- V_O plus 2 N replacing 2 neighboring O, near the a-HfO$_{2}$/a-SiO$_{2}$ heterointerface, 1.2 Å into the amorphous HfO2 from interface 1: HSE06 hybrid DFT (remark: one site in one model; involves a charge at which two N have bonded as N2 or its anion; the defect moves or rebonds away from this site; a nearby site is lower; a lower state of another sort isn't counted; an unsure charge correction; this method missed its lab check) transition level above valence band of amorphous HfO2 (+5/0) 2.48 eV
- O-deficient site (V_O) with added F close to the a-HfO$_{2}$/a-Al$_{2}$O$_{3}$ interface, 1.9 Å into the amorphous HfO2 from interface 1: HISS (remark: one site in one model; a metastable level in HSE06; the same calculation in HSE06 missed its lab check) transition level above valence band of amorphous HfO2 (0/-1) 5.13 eV